DFT results

## a parallel bilayer of H-WTe2 on GaS in AbbA CaC stacking, sites lettered from the bottom, anions in capitals, strained to a common lattice
rev-vdW-DF2 results
remark: not checked against measurements
dipole potential step (upper vacuum relative to lower vacuum): 49.7 mV
rigid-layer shear mode frequency: 16.4 cm^-1
rigid-layer breathing mode frequency: 26.5 cm^-1